r2SCAN gives a (101) slab of RuBa3O7 (space group P4/mbm, #127) (top layer O, then BaRuO) a work function Φ of 4.92 eV.

r2SCAN gives HgCu2SiTe2S2 (space group C2, #5) a 1D u_rms(Cu) at 298 K of 0.132 Å, a 1D u_rms(Hg) at 298 K of 0.146 Å, a 1D u_rms(Si) at 298 K of 0.092 Å, a 1D u_rms(Te) at 298 K of 0.100 Å and a 1D u_rms(S) at 298 K of 0.101 Å.